DFT results

crystal, symmetry, case, theory, remark, result
amorphous oxide with a metal composition of In:Ga:Zn = 1:3:6, -, "O atom (bonded to 1 Ga and 3 Zn; 3.06 Å from the defect) at an O vacancy (charge 0; the missing O was bonded to 1 Ga and 2 Zn; nearest metals Zn at 1.3 Å, Ga at 1.6 Å, Ga at 2.8 Å, Zn at 2.9 Å and Zn at 3.4 Å)", LAK on r²SCAN geometries, "such values missed their lab check; a learned potential made the glass; the sign means little, as η is near 1", ¹⁷O quadrupole coupling C_Q (eQV_zz/h) 2.73 MHz
reaction Ti(N(CH3)2)2Cl2* + H* → Ti(N(CH3)2)2Cl* + HCl* on Si-terminated C49-TiSi2(021) (axes a < c < b), -, -, optB88-vdW//rev-vdW-DF2, this method puts whole depositions too far uphill, "reaction energy relative to isolated adsorbed species, without coadsorbate interactions 1.26 eV"
cubic Ru, Fm-3m, "uniaxial tension along [100] superimposed on a constant hydrostatic pressure of 8 GPa, other stress components relaxed, stress and strain relative to the hydrostatic state", DFT (r2SCAN), past the first instability in r2SCAN, spacing of the Ru-Ru neighbours stretched most by the load at 10% strain in tension 2.758 Å; spacing of the Ru-Ru neighbours stretched most by the load at 12.5% strain in tension 2.787 Å; spacing of the Ru-Ru neighbours stretched most by the load at 15% strain in tension 2.818 Å; spacing of the Ru-Ru neighbours stretched most by the load at 17.5% strain in tension 2.848 Å; spacing of the Ru-Ru neighbours stretched most by the load at 20% strain in tension 2.879 Å; spacing of the Ru-Ru neighbours stretched most by the load at 22.5% strain in tension 2.910 Å
wurtzite GaN, P63mc, "W interstitial defect, charge +1, spin 1/2, about Cs symmetry, nucleus: Ga with 4 N at 1.93 to 1.96 Å, 4.01 Å from the atom with the most spin, mean of 2 alike", r²SCAN on HSE06 geometries, "the sign means little, as η is near 1", ⁶⁹Ga quadrupole coupling constant 8.88 MHz
"gallium zinc oxide (amorphous, 5 Ga per 1 Zn)", -, "Ga atom (with a share of the trapped electrons; neighbours O at 1.85, 1.88 and 1.90 Å; nearest metal Ga at 2.45 Å; 1.61 Å from the defect) at an O vacancy (charge 0; the missing O was bonded to 2 Ga and 1 Zn; nearest metals Ga at 1.6 Å, Ga at 1.6 Å, Zn at 2.3 Å, Ga at 2.9 Å and Ga at 3.2 Å)", DFT (r2SCAN), such values missed their lab check; a learned potential made the glass, ⁷¹Ga quadrupolar coupling constant C_Q -19.7 MHz; EFG asymmetry parameter η 0.59
low-density amorphous InGaZnO4 (5.24 g/cm³), -, "In atom (bonded to 5 O; 2.56 Å from the defect) at an O vacancy with one H 3.9 Å away (charge -1; as H on metal; the missing O was bonded to 2 In and 1 Ga; the metals nearest to the vacant site are In at 1.6 Å, In at 2.0 Å, In at 2.9 Å, In at 3.5 Å and Ga at 3.5 Å)", HSE06 on r²SCAN geometries, "such values missed their lab check, which had only other elements; a learned potential made the glass; metals trap two of the electrons, and in HSE06 such forms are almost never as stable as charge +1", QCC C_Q for In-115 357 MHz
cubic SiC, F-43m, "substitutional Nb on the Si site at the C core of the Lomer edge dislocation, Burgers vector 1/2⟨110⟩, line along ⟨110⟩, glide plane (001), core structure: 5/7 ring, one defect per 12.3 Å of line", DFT (r2SCAN), this method missed its lab check in Si; the crystal between the cell's cores is strongly sheared, "segregation energy to the dislocation with EF at VBM + 0.34 eV, sign chosen so that positive means attraction 1.35 eV; segregation energy to the dislocation with EF at VBM + 1.66 eV, sign chosen so that positive means attraction 1.87 eV"
hydrogen-terminated germanium (111) surface with a single hydrogen atom on every outermost germanium atom, -, "ordered monolayer of the alkene C20H40 (Ge-H* + R-CH=CH2 → Ge-CH2CH2R*, R = octadecyl)", rev-vdW-DF2, this kind of calculation missed its lab check, most favorable packing density by energy per molecule (3.61 or 4.81) 4.81 molecules/nm²
surface reaction CH3CH(CH3)OH_ads → CH3CH(CH3)O_ads + H_ads on Ir(111) with 7.8 × 10¹⁴ cm⁻² of preadsorbed CO, -, lateral cell area: 1.03 nm², optB88-vdW//rev-vdW-DF2, "the same calculation in rev-vdW-DF2 missed its lab check on clean surfaces' barriers; the layer rearranges into a higher form than its reference, and a lower one may exist; any barrier to entering the layer is left out", "Ea,app (from the gas-phase reactant) 0.19 eV"
Si0.5Ge0.5(100) 2×1 with a single F bonded to each dimer atom, -, "etch step (*GeF)(*Si)2SiF + F(g) → (*Si)2SiF2 + *GeF• (F• breaking the Si-Ge dimer bond, from the Si side), r(Si–F) 1.59 Å, r(Si–Si) 2.35 and 2.36 Å, r(Si–Ge) 2.47 Å in the initial state, 1.22 nm² cell", HSE06-D3(BJ)//r²SCAN+rVV10 with a ωB97M-V cluster correction, not checked against measurements; one random arrangement of the alloy, energy change from the separated reactants to the product -4.46 eV
the product complex of the gas-phase ligand exchange Mo(CH2CHCH2)Cp(CO)2 + GeH4 → MoHCp(CO)2 + GeH3CH2CHCH2, -, singlet, ωB97X-D3(BJ), -, S − S(separated reactants) at 298 K and 1 bar -146.1 J/(mol K); additional inter-reactant C–H bond distance 1.38 Å; C-H Mayer bond order (extra bond between the reactants) 0.41; Hirshfeld charge of the first reactant fragment -0.08 e
single Mn atom on unsupported pristine trigonal-prismatic (1H) monolayer WSe2 at 6% equibiaxial tensile strain, -, where the atom settles on the sheet, r²SCAN+rVV10, the spin state depends on the k-mesh, Hirshfeld spin moment of Mn 5.39 Bohr magnetons; M_tot 7 Bohr magnetons
alpha-Al2O3, R-3c, "Ge on Al's site next to a vacancy of O, net spin 0 μB at charge +1 and 1 μB at charge 0", DFT (r2SCAN), such values missed their lab check, photoluminescence linewidth at 0 K for recombination of a conduction-band electron with the defect in charge state +1 0.74 eV; FWHM at 0 K of the luminescence from hole capture by a centre of charge 0 0.71 eV
gas-phase dissociation Ti(SiMe3)(OMe)3 → Ti(OMe)3 + SiMe3, -, -, PBE0-D3(BJ)//ωB97X-D3(BJ), not checked against measurements, bond dissociation energy at 0 K 1.95 eV
single Fe atom adsorbed on Cu(100), -, -, r²SCAN+rVV10, this method missed its lab check on metal adatoms, adsorption energy relative to the free atom (negative = bound) -3.173 eV
"near-interface Ga dangling bond backed by three N, SiO2 on the polar faces of Al0.25Ga0.75N", -, "0.6 Å into the Al0.25Ga0.75N from interface 1, the metal face, (0001), of Al0.25Ga0.75N against SiO2, total charge 0, reaction: among the atoms of Ga-H + H2O, a step that breaks Ga-H and O-H and forms Ga-O and H-H", RPBE + transition-state theory with a kT/h prefactor, one path at one site in one model; a more direct path may be much lower; not checked against measurements, log₁₀ of the forward reaction rate (s⁻¹) including zero-point energy at 125 °C 3.0; log₁₀ of the forward reaction rate (s⁻¹) including zero-point energy at 400 °C 7.3